[DFT-LDA] GeNbCSn (space group R3m, No. 160): density of states within about 0.2 eV of the Fermi level = 0.451 states/eV per atom, mean Fermi velocity = 6.724 10⁵ m/s
[PBE+D3(BJ)] ordered MoS1.5Te0.5 (space group Imm2, No. 44), (010) plane strained biaxially by +2.25%, remaining dimensions unchanged: mean distance to the nearest neighbour = 2.466 Å, shortest distance from Te to its first shell of neighbours = 2.701 Å, longest distance from Te to its first shell of neighbours = 2.710 Å
[HSE] lead tin selenide Pb4SnSe5 (space group I4/mmm, No. 139) (remark: doubtful: the k-points may have missed a band edge, or a crossing of bands): calculated smallest direct gap = 0.366 eV
[PET-OMat-S (machine-learned potential)] NaH2OCl (space group Cmcm, No. 63), at p = 3 GPa: volume = 12.9 Å³ per atom
[GGA-PBEsol] MoCrGe2S2 (space group P2/m): volume = 17.1 Å³ per atom
[PET-OMAD-S (machine-learned potential)] LiGa2As2 (space group Cmmm) (remark: without LO-TO splitting): highest zone-center phonon frequency = 382 cm⁻¹
[GGA-PBEsol] gallium aluminum oxide GaAlO3 (space group Cm, No. 8), biaxially strained by -1.5% in the (001) plane: lattice constant a = 11.86 Å, lattice constant b = 2.939 Å, lattice constant c = 5.792 Å, density = 4.904 g/cm³, mean distance to the nearest neighbour = 1.821 Å, shortest distance from Ga to its first shell of neighbours = 1.818 Å
[GW (G₀W₀@PBEsol)] InAlN2 (space group P3m1): calculated band gap = 1.81 eV [experiment: Al0.5In0.5N (alloy, wurtzite, P63mc): optical gap = 2.56 eV (film, sputtered on sapphire, degenerate n-type 10^20-10^21 cm-3, Burstein-Moss shifted)]